First-principles data

r2SCAN+U shifted to the HSE06 gap predicts that CaUGe2O7 (C2) has a refractive index at long wavelengths of 1.79, an electronic permittivity of 3.21, a refractive index at 589 nm of 1.82, a birefringence at long wavelengths of 0.030, a birefringence at 589 nm of 0.031 and a Abbe number of 41.
DFT-r2SCAN predicts that Th3AlC3 (P4/mmm) has a mean Bader basin volume (Th) of 21.4 Å³, a mean Bader basin volume (Al) of 15.7 Å³ and a mean Bader basin volume (C) of 17.8 Å³.
r2SCAN+rVV10 predicts that tetragonal Rb2PdI2Cl4 (I4/mmm) has a distance to the next valence band of 0.00 eV.
r2SCAN+rVV10 predicts that monoclinic Tl2ThI2Br4 (C2/m) has a mean Bader charge (Tl) of 0.71 e, a mean Bader charge (Th) of 2.37 e, a mean Bader charge (I) of -0.59 e and a mean Bader charge (Br) of -0.65 e.
DFT-r2SCAN gives cubic W6AlSi (Pm-3) a states at the Fermi level of 0.43 per eV per atom.
r2SCAN with spin–orbit coupling gives rhombohedral FeIn2AlO6 (R3) a magnetic anisotropy constant of 0.044 MJ/m³ and a magnetic anisotropy energy of 0.030 meV per magnetic atom.
DFT-r2SCAN gives tetragonal LaSc2Zr (P4/mmm) an absorption of a small sphere in water (400 to 700 nm) of 18 μm²/μm³ and an absorption of a small sphere in water (700 to 1350 nm) of 4.8 μm²/μm³.
DFT-r2SCAN gives monoclinic IrSbAs (P21/c) a shear modulus of 97.6 GPa, a Young's modulus of 241 GPa, a Poisson ratio of 0.23, a density of 10.8 g/cm³, a hydrostatic bulk modulus of 149 GPa and a universal anisotropy index of 0.42. Experimentally, it has a density of 11.04 g/cm³ (arsenopyrite, 298 K).